{"compound": "WO3", "space_group": "P21/c", "system": "Mg on W's site, with the pure elements as reservoirs", "method": "r2SCAN with HSE06 band edges", "remark": "not checked against measurements", "formation energy with Fermi level in mid gap [eV]": 5.77, "most stable charge with Fermi level in mid gap [e]": -1}